Simulation summary

* MgIn2Se4 (Fd-3m): a fit to the RPA's screening (on r2SCAN's bands) screening wavenumber 1.20 Å⁻¹
* CoH6K2Li (#164): DFT-r2SCAN density ρ 1.97 g/cc, signed distance to the hull of all other phases (positive above) -47 meV per atom, cohesive energy 2.58 eV/atom
* BaMgBiSb (P4/nmm): r2SCAN+rVV10 ΔHf -0.90 eV/atom
* KHoS2 (P63/mmc): r2SCAN+rVV10 density ρ 4.43 g/cc
* InTeBr (P21/c): optB86b-vdW density ρ 5.15 g/cc, signed distance to the hull of all other phases (positive above) -17 meV per atom
* La2O2Se (#139): DFT-r2SCAN εs 24.9
* AsKZn (#62): HSE06+D3 magnetic moment 0.00 μB per atom
* INZr (#137): r2SCAN+rVV10 ΔHf -1.64 eV/atom
* Ba2Ge (#62): r2SCAN+rVV10 electron effective mass 0.32 m0
* Pb2(BF4)F3 (P31m): DFT-r2SCAN ΔHf -2.72 eV/atom
* Ca6Ga7Nb3O24 (#167): DFT-r2SCAN atomic volume 12.2 Å^3/atom
* Sb2Sn3Te3 (#123): DFT-PBE atomic volume 32.0 Å^3/atom
* rock-salt ScAs (Fm-3m): linear response in PBEsol λ 0.12
* InNb3O10Pb2 (#26): DFT-r2SCAN (remark: or more) largest principal value of the conduction-band effective mass tensor 50 m0, largest principal effective mass of holes 50 m0
* SSeTa (#186): DFT-r2SCAN difference in %R between polarizations (λ = 633 nm) 13 points
* chalcopyrite GeMgP2: DFT-r2SCAN magnetic moment 0.00 μB per atom